DFT results

We ran DFT-r2SCAN on a PtCo$_{2}$(011) slab [Immm, no. 71] and found that its work function is 4.3 eV.
We ran DFT-r2SCAN on Ir$_{3}$Ni [Pm$\bar{3}$m, no. 221] and found that its largest atomic moment is 0.94 μB, its magnetisation is 0.51 T, its size of the spin polarisation at Fermi level is 10 % and its lead of parallel spins over the best other order is 27 meV per magnetic atom.